SO2ClF (Pca21) / r2SCAN+rVV10 / hole effective mass along the c axis: 14 m0 / b-axis hole mass m_h,b: 25 m0 / a-axis hole effective mass: 33 m0
ordered Nb3In0.5Al0.5 (Pm-3) / DFT-r2SCAN / C11: 268 GPa / C12: 110 GPa / C44: 21.5 GPa
Sc3Zr2 (C2/m) / DFT-r2SCAN / ρλ along the worst axis: 38.8 ×10⁻¹⁶ Ω m² / current spin polarisation P: 9 %
NiPt6Si2 (C2/m) / DFT-r2SCAN / D(E_F): 0.46 per eV per atom
ZrPdAl (P63/mmc) / DFT-r2SCAN / interband imaginary permittivity ε″ at 0.5 eV: 58 / interband imaginary permittivity ε″ at 0.75 eV: 33 / interband imaginary permittivity ε″ at 1 eV: 31 / interband imaginary permittivity ε″ at 1.25 eV: 36 / interband imaginary permittivity ε″ at 1.5 eV: 27 / interband imaginary permittivity ε″ at 2 eV: 19
CrFe4Co (P4/mmm) / DFT-r2SCAN / Cr 3d orbital occupancy per atom: 5.2 / E_F-referenced center of mass of the occupied Cr 3d partial DOS: -2.28 eV / Fe 3d orbital occupancy per atom: 6.7 / E_F-referenced center of mass of the occupied Fe 3d partial DOS: -2.98 eV / Co 3d orbital occupancy per atom: 7.8 / E_F-referenced center of mass of the occupied Co 3d partial DOS: -2.82 eV
SrLaIn2 (P4/mmm) / DFT-r2SCAN / Sr-4d N(E_F) per eV per Sr atom: 0.36 / La-5d N(E_F) per eV per La atom: 0.95 / La-4f N(E_F) per eV per La atom: 0.094 / In-5s N(E_F) per eV per In atom: 0.028 / In-5p N(E_F) per eV per In atom: 0.43
C10H12MnN2O8S2 (P21/c) / r2SCAN+rVV10 / volume: 9.8 A^3/atom
Y3Ni2Ga4 (C2/m) / DFT-r2SCAN / C11: 162 GPa / C12: 68.1 GPa / C13: 45.3 GPa / C22: 165 GPa / C23: 68.5 GPa / C33: 139 GPa
NbMo3B4 (Amm2) / DFT-r2SCAN / interband imaginary permittivity ε″ at 3 eV: 14 / interband imaginary permittivity ε″ at 5 eV: 16
MnPd12Ga3 (P4/mmm) / DFT-r2SCAN / NN Pd–Ga separation: 2.71 angstrom / shortest Pd–Pd bond length: 2.72 angstrom / NN Mn–Pd separation: 2.75 angstrom
Zr4RhPt (I422) / DFT-r2SCAN / small-sphere absorption in water over the 400–700 nm range: 14 μm²/μm³ / small-sphere absorption in water over the 700–1350 nm range: 4.4 μm²/μm³
Ca2Rh5InSi2 (P4/mbm) / DFT-r2SCAN / Si 3p orbital occupancy per atom: 2.8 / E_F-referenced center of mass of the occupied Si 3p partial DOS: -4.19 eV
Ba2Pd2In (Fdd2) / DFT-r2SCAN / small-sphere absorption in water over the 400–700 nm range: 26 μm²/μm³ / small-sphere absorption in water over the 700–1350 nm range: 6.0 μm²/μm³
Nb4VGe3 (I4/mcm) / DFT-r2SCAN / D(E_F): 0.34 per eV per atom
Sr3Ga3Al (C2/m) / DFT-r2SCAN / small-sphere absorption in water over the 400–700 nm range: 17 μm²/μm³ / small-sphere absorption in water over the 700–1350 nm range: 6.0 μm²/μm³